compound; symmetry; system; functional; remark; γ_surf [J/m^2]
(110) CdPb4Te5 surface; I4/m; 14.2 Å thick layer; PET-OMAD-S (machine-learned potential); -; 0.30
Ni2InSn; Fm-3m; (110) surface, 9.0 Å film; WC; doubtful: it includes the strain energy of another functional's geometry; 0.85
VIr3; Pm-3m; (111) surface, 4.4 Å film; PBEsol; -; 2.77
D019 WIr3; P63/mmc; (0001) surface, 6.6 Å film; PBEsol; -; 2.92
(11-20) AlInCO surface; P3m1; 8.5 Å thick layer; MACE-MPA-0 (machine-learned potential); -; 0.88
Cs2SeBr6; Fm-3m; (111) surface, 18.5 Å film; PBEsol; -; 0.07
(0001) rhombohedral yttrium oxide fluoride surface; -; 18.8 Å thick layer; PBE; -; 1.05
(100) D023 hafnium trialuminide surface; -; 9.8 Å thick layer; r2SCAN; doubtful: it includes the strain energy of another functional's geometry; 1.80